Simulation summary

When the N_O defect (site 2 of 4) in K5NaSb2O8 (space group P2, no. 3) (12.5% N) is calculated with PBEsol (remark: doubtful), the largest single-site spin moment (m_max) is 0.567 μ_B. When Ca2ZrRuO6 (space group I4/m, no. 87) is calculated with HSE06, the largest single-site spin moment (m_max) is 1.168 μ_B. When rutile MnF2 (space group P4_2/mnm, no. 136) is calculated with r2SCAN+rVV10, the largest single-site spin moment (m_max) is 4.213 μ_B. When it is measured, the ordered moment is 5 μB (rutile, for Mn). We ran PBEsol on TiAlGa2O6 (space group R3, no. 146) and found that its largest single-site spin moment (m_max) is 0.630 μ_B and its ΔH_mix relative to AlGa3O6 (R3) and Ti3AlO6 (R3) is 61.49 meV atom⁻¹. We ran HSE06 on VCrTe3 (space group R-3) and found that its largest single-site spin moment (m_max) is 3.603 μ_B. We ran AM05 on FeTa2O6 (space group P4_2/mnm, no. 136) and found that its largest single-site spin moment (m_max) is 3.598 μ_B. Measurements on it find an ordered moment of 4.08 μB (for Fe). We ran LDA on a 2D form of MnPtSe3S and found that its largest single-site spin moment (m_max) is 2.886 μ_B. We ran PBE on the (001) Ruddlesden-Popper Sr2FeO4 surface (18.7 Å film) and found that its largest single-site spin moment (m_max) is 2.769 μ_B.